Computed values

crystal	system	theory	interatomic distance across the newly formed Ge–Si bond in the relaxed product [angstrom]	interatomic distance across the newly formed Cl–Si bond in the relaxed product [angstrom]
Si(100)-(2×1), with one Cl on each dimer atom	reaction GeCl4 → GeCl3* + Cl* (opening one of the surface's Si-Si bonds), 1.18 nm² cell	r²SCAN+rVV10	2.49	2.09